Calculated properties

According to transition-state theory on optB88-vdW//r²SCAN+rVV10 (no better than guessing on published processes), the initial uptake of tricarbonyl(2,3-dimethylbutadiene)ruthenium with no inhibitor on Mo(110), with half a layer of O in threefold hollows (2×1) versus methylated amorphous SiO2 (a model of SiOCH), with 2.8 Si-CH3 and 1.4 OH per nm² (precursor at 10 Pa) (remark: r2SCAN+rVV10 missed its lab check on sticking probabilities; first steps on ideal surfaces, not a film's selectivity; one patch of a glass that a learned potential made; the limits are for a further step that takes 1 s or no time; the slab may have a lower form; this approach missed its lab check on selectivity; uptake on O-covered Mo may be too high; uptake on SiOCH may be too low) has a lower limit of the decimal logarithm of the uptake rate on Mo covered with O relative to that on SiOCH at 350 °C of 3.6.